{"formula": "CoCuSb2", "sg": "P-3m1", "xc": "r2SCAN", "shear elastic modulus [GPa]": 44.2, "tensile modulus [GPa]": 116, "Poisson ratio (ν)": 0.32, "ρ [g/cm^3]": 8.52, "bulk modulus [GPa]": 105, "A^U": 0.16}
{"formula": "LaYS3", "sg": "P21/m", "xc": "r2SCAN", "shear elastic modulus [GPa]": 37.1, "tensile modulus [GPa]": 96.0, "Poisson ratio (ν)": 0.29, "ρ [g/cm^3]": 4.49, "bulk modulus [GPa]": 77.0, "A^U": 0.15}
{"formula": "HfZrRuIr", "sg": "F-43m", "xc": "r2SCAN", "shear elastic modulus [GPa]": 58.8, "tensile modulus [GPa]": 160, "Poisson ratio (ν)": 0.36, "ρ [g/cm^3]": 13.4, "bulk modulus [GPa]": 197, "A^U": 0.44}
{"formula": "Ba5Ga4Se10", "sg": "Fmm2", "xc": "r2SCAN+rVV10", "shear elastic modulus [GPa]": 23.1, "tensile modulus [GPa]": 57.6, "Poisson ratio (ν)": 0.25, "ρ [g/cm^3]": 5.42, "bulk modulus [GPa]": 37.0, "A^U": 0.29}